## Ta₂RuCo₅ in #65
SevenNet-l3i5 (machine-learned potential) results
ΔHf: -0.24 eV/atom

## Ba₅Ca in #189, (101̄0) facet, 12.8 Å film
GGA-PBEsol results
remark: doubtful: the cells may differ in a second way, such as a distortion that only some of them made, so their differences needn't come from the stated change
work function: 2.36 eV

## Mn₆FePt in #123
r2SCAN meta-GGA results
mean density of states in a window of roughly ±0.4 eV centred on EF: 1.276 states/eV per atom
spin polarization ratio near the Fermi energy: 19.45 %
largest single-site spin moment (m_max): 3.062 μ_B

## Fe₅CoNi₄, (110) slab, about 8 Å thick ({310} on the underlying tetragonal axes), with Pt for the outermost Fe
HSE06 hybrid DFT results
largest single-site spin moment (m_max): 3.382 μ_B